{"formula": "rorisite (CaFCl)", "sg": "P4/nmm", "xc": "PET-OMat-S (machine-learned potential)", "isotropic shear modulus μ (Hill approximation) [GPa]": 23.67, "E_Hill [GPa]": 61.17, "elastic modulus C11 [GPa]": 95.67, "elastic modulus C12 [GPa]": 32.00, "elastic modulus C13 [GPa]": 39.55, "elastic modulus C33 [GPa]": 49.69}